First-principles data

Calculations on chalcopyrite MgGeSb$_2$ with GLLB-SC yield a m$_h$* (harmonic average over directions) of 0.132 m₀.
With SG4, we obtain for triclinic La$_2$AgAuO$_4$ (space group #2) (1/1 SL) (remark: doubtful) a m$_h$* (harmonic average over directions) of 0.783 m₀.
With r²SCAN, we obtain for tetragonal GdVO$_4$ (space group #141) (remark: doubtful) a m$_h$* (harmonic average over directions) of 6.497 m₀.
With r²SCAN, we obtain for SrSe2Te (space group P-421m) (remark: doubtful) a m$_h$* (harmonic average over directions) of 0.598 m₀.